{"formula": "TiW2Cr2Co5Ge5", "sg": "Imm2, No. 44", "case": "(010) face", "xc": "r2SCAN meta-GGA", "remark": "on (010), with the saddle 0.40 eV below the gas", "activation barrier E_a for dissociative adsorption of NH3(g) calculated with the r2SCAN functional [eV]": 0.00}
{"formula": "Ba5Zn3O", "sg": "P4/mmm, No. 123", "case": "(001) face", "xc": "r2SCAN meta-GGA", "remark": "on the BaO side of (001), with the saddle 0.32 eV below the gas", "activation barrier E_a for dissociative adsorption of NH3(g) calculated with the r2SCAN functional [eV]": 0.00}
{"formula": "Sc2HfN3", "sg": "P-3m1, No. 164", "case": "(10-12) face", "xc": "r2SCAN meta-GGA", "remark": "on (10−12), with the saddle 0.05 eV below the gas", "activation barrier E_a for dissociative adsorption of NH3(g) calculated with the r2SCAN functional [eV]": 0.00}
{"formula": "HoNi4Zn", "sg": "F-43m, No. 216", "case": "(111) face", "xc": "r2SCAN meta-GGA", "remark": "on the Ni side of (111), with the saddle 0.25 eV below the gas", "activation barrier E_a for dissociative adsorption of NH3(g) calculated with the r2SCAN functional [eV]": 0.00}